{"compound": "Au5 La1 Sc4", "space_group": "P4/mmm", "method": "r2SCAN", "width of the hyperbolic region [eV]": 0.00, "mean interband ε″ (800–2500 nm)": 33}